DD-RSH-CAM predicts that a B(i) center in B-Nb2O5 [C2/c] (remark: a lower state may be missing; a further charge may be stable; this method missed its lab check) has an upper limit of the stable charge-state range of 3 e and a minimum stable charge state of 0.00 e.